Calculations on RbNa(OH)₂ (I4/mcm) with r2SCAN+rVV10 yield a bulk modulus B0 of 32 GPa. Calculations on Bi7ReSb24Se48 (Cm) with r2SCAN+rVV10 yield a bulk modulus B0 of 28 GPa.